We ran LAK on NaIrF6 [R-3m, rhombohedral] (remark: doubtful: it includes the strain energy of another functional's geometry) and found that its formation energy from the elements is -2.12 eV per atom.
When CaHfNi2 [P4/mmm, tetragonal] is calculated with PET-OMat-S (machine-learned potential), the formation energy from the elements is -0.32 eV per atom.
We ran GGA-PBEsol on ScGaCO [R-3m, rhombohedral] and found that its formation energy from the elements is -1.43 eV per atom.
When ScIn2GaN4 [C2/m] is calculated with GGA-PBEsol, the formation energy from the elements is -0.45 eV per atom.
We ran GGA-PBEsol on Hf3Ti3MoW2Cu3 [Imm2] and found that its formation energy from the elements is -0.03 eV per atom.
We ran LDA on InGa2P2Bi [Cm, monoclinic] (remark: doubtful: it includes the strain energy of another functional's geometry) and found that its formation energy from the elements is -0.16 eV per atom.
We ran MS1 on CsBeBr3 [Cmc21, orthorhombic] and found that its formation energy from the elements is -1.54 eV per atom.
When Ba4MgIn [P4/mmm, tetragonal] is calculated with SevenNet-0 (machine-learned potential), the formation energy from the elements is -0.25 eV per atom.